First-principles data

| crystal | system | functional | remark | log10(R_W(110)/R_Si3N4) for uptake at 150 °C |
|---|---|---|---|---|
| pristine W(110) compared with an amorphous Si3N4 surface carrying 4.3 NH2 and 4.3 NH groups per nm² | initial uptake of tetrakis(dimethylamido)hafnium after the inhibitor trimethoxy(propyl)silane (100 Pa; a full layer wherever it stays), precursor supplied at 10 Pa | transition-state theory on optB88-vdW//r2SCAN+rVV10 (no better than guessing on published processes) | r2SCAN+rVV10 missed its lab check on sticking probabilities; first steps on ideal surfaces, not a film's selectivity; one patch of a glass that a learned potential made; the slab has a lower form; this approach missed its lab check on selectivity | -14.5 |